DFT results

When the reaction O-[C3H9Si]* + GaCl3 → O-GaCl2* + [C3H9Si]Cl at a full inhibitor layer of (dimethylamino)trimethylsilane (bound by SiMe3(NMe2) + H* → SiC3H9* + C2H7N; 2.8 per nm²) on OH-terminated amorphous SiO2 (4.1 OH nm⁻²) (1.45 nm² cell) is calculated with optB88-vdW//r2SCAN+rVV10 (remark: not checked against measurements; one patch of a glass that a learned potential made; the slab has a lower form), the saddle-point energy relative to the isolated reactants is 0.81 eV, the activation energy from the adsorbed state is 1.55 eV, the energy change of reaction from isolated reactants to adsorbed products is 0.00 eV and the reaction energy from the separated reactants to the separated products is 0.20 eV.
We ran optB88-vdW//r2SCAN+rVV10 on the reaction [C6H6N]* + TiBr4 → Br* + [C6H6N]TiBr3 at a full inhibitor layer of aniline (bound by aniline → C6H6N* + ½ H2; 5.4 per nm²), less one molecule per cell, on clean copper (111) surface (1.48 nm² cell) (remark: not checked against measurements; a lower path may exist; from a constrained structure, not a true saddle; the top may be a constrained point on the way into the layer) and found that its saddle-point energy relative to the isolated reactants is 1.02 eV and its activation energy from the adsorbed state is 1.61 eV.
When the reaction [C6H5N]H* + Hf(NMe2)4 → [C6H5N]Hf(NMe2)3* + HNMe2 (Hf(NMe2)4 = tetrakis(dimethylamido)hafnium) at a full inhibitor layer of aniline (bound by aniline → C6H6N* + H*; 3.6 per nm²), less one molecule per cell, on adsorbate-free (111) surface of CoSi2 whose outermost trilayer is Si-Co-Si (1.10 nm² cell) is calculated with r2SCAN+rVV10 (remark: not checked against measurements; an unconfirmed saddle; the true top may be higher), the saddle-point energy relative to the isolated reactants is -0.45 eV and the activation energy from the adsorbed state is 0.51 eV.
When the reaction [CH3S]* + HfCl4 → Cl* + [CH3S]HfCl3 at a full inhibitor layer of methanethiol (bound by MeSH + OH* → CH3S* + H2O; 3.3 per nm²) on amorphous HfO2 with 6.7 OH per nm² (1.19 nm² cell) is calculated with HSE06-D3(BJ)//r2SCAN+rVV10 (remark: not checked against measurements; from a constrained structure, not a true saddle; one patch of a glass that a learned potential made; the constraint may raise the top; the products lie above the transition state), the saddle-point energy relative to the isolated reactants is -0.69 eV.